{"compound": "La4N2Se3", "space_group": "Pnma", "method": "r²SCAN+rVV10", "energy offset between the first and second valence bands [eV]": 0.00}